First-principles data

Calculations on the (1 0 0) surface of monoclinic Hf4NO [P2_1/c] with r²SCAN yield a work function of 3.83 eV.

Calculations on orthorhombic GeSc2Se [Cmcm] with r²SCAN yield a root-mean-square Fermi velocity of 3.91 10⁵ m/s, a plasma frequency along a of 2.70 eV, a plasma frequency along b of 2.26 eV and a plasma frequency along c of 3.37 eV.

Calculations on Ti2VMo2 [I4/mmm] with r²SCAN yield a volume of 15.6 Å³ per atom.

With r²SCAN, we obtain for the (12-30) surface of hexagonal Nb3Se4 [P6_3/m] a surface energy of 0.75 J/m².